First-principles data

| crystal | space group | method | volume [Å³ per atom] |
|---|---|---|---|
| MgMnTeO6 | P4_2nm | HSE06 | 10.2 |